Calculated properties

the H3C-Si-CH2-Si-OH dimer structure was studied in PBE, where its strain and crowding energy equals 0.72 eV per dimer and its ionisation energy equals 3.61 eV.
P_S in BeS2Zn (space group P3m1) was studied in the study of a defect (r2SCAN+rVV10, against HSE06's band edges, with one trapped carrier's self-interaction removed), where its defect's formation energy in mid-gap, under the growth that favours it equals 0.25 eV.
Cr23C6-type B6Ni23 was studied in r2SCAN, where its largest atomic moment equals 1.05 μB, its magnetisation equals 0.00 T, its size of the spin polarisation at Fermi level equals 0.0 % and its lead of parallel spins over the best other order equals -18 meV per magnetic atom.
tin(IV) fluoride (space group I4/mmm) was studied in QSGW with the vertex, where its band gap by QSGW with the vertex equals 8.70 eV and its least direct gap by QSGW with the vertex equals 8.88 eV.
Within r2SCAN, HgTe2Ti (space group P6_3/mmc) is found to have a net magnetic moment of 0.00 μB per atom.
BiCl6Tl (space group C2/m) was studied in vdW-DF3-opt2, where its computed band gap equals 0.95 eV.
B4HW2 (space group P3m1) (no spin) was studied in r2SCAN, where its formation energy equals -0.22 eV per atom.
InKO2 (space group R-3m) was studied in optB86b-vdW, where its net magnetic moment equals 0.00 μB per atom.
Within r2SCAN, B2 ruthenium aluminide (space group Pm-3m) is found to have a formation energy of -0.72 eV per atom. Experiment gives RuAl (Pm-3m) a formation enthalpy of -120 kJ/mol.
rocksaline MgMoN2 was studied in r2SCAN, where its net magnetic moment equals 0.00 μB per atom.
Within r2SCAN, the (001) face of AcPt2Si2 (space group P4/nmm) is found to have a surface energy of 1.25 J/m².
Within our DFT code (PBEsol), In2O3: In2O3 with 1 Al, 1 N and 2 H added, and 1 In removed, in charge state −1, structure 1d5917 is found to have an energy from the start of -3.77 eV.
Within r2SCAN, AsBiO6Sr (space group P312) is found to have a volume of 14.2 Å³ per atom.
CuGaS2 grown in a hydrogen ambient (10^−1.5 bar, 950 °C, anion share 1, Cu share 1) with Be at a doping level of 10^18.5 cm⁻³ and given a post-growth anneal at 375 °C was studied in VASP (PBEsol) (remark: hydrogen from H2 or its compound with the anion, whichever gives it the lower chemical potential), where its supersaturation equals -0.565 eV.
CaLa2O6Ti (space group P2_1/c) was studied in r2SCAN, where its computed band gap equals 3.70 eV.
Cl2La2Sb (space group R-3m) was studied in vdW-DF3-opt2, where its net magnetic moment equals 0.00 μB per atom.